Simulation summary

Crystal	Symmetry	Case	Theory	Remark	Result
IrPdPt₂Si₄	Pm	+2% biaxial strain in the (001) plane, other dimensions held	PBE	-	density of states within about 0.2 eV of the Fermi level 0.261 states/eV per atom; energy relative to the unstrained cell 14.25 meV/atom; mean in-plane stress, positive in tension 7.223 GPa
germanium selenide	-	two-dimensional (2D) nanosheet	PBEsol	-	lowest optical phonon at the zone centre (negative if imaginary) 70.45 cm⁻¹
AuP₃Y₂	P6̄m2	-	WC	doubtful	density of states within about 0.2 eV of the Fermi level 0.408 states/eV per atom
O₈SiTiZr₂	Pmm2	-	LDA	-	formation energy -3.32 eV/atom
Ga₃InSSe₃	P3m1	at 3 GPa	r2SCAN+D3(BJ)	-	change in volume -7.525 %
GaAlP2	P3m1	at 1.5 GPa	SevenNet-l3i5+D3(BJ) (machine-learned potential)	-	lowest optical phonon at the zone centre (negative if imaginary) 94.13 cm⁻¹
Al₃Ga₅N₈	Cm	+2% uniaxial strain along [001], other dimensions held	PET-OMat-S (machine-learned potential)	-	energy relative to the unstrained cell 4.430 meV/atom; uniaxial stress, positive in tension 6.185 GPa
Pb₄SSeTe₂	Pmm2	-	HSE06	-	calculated band gap 0.87 eV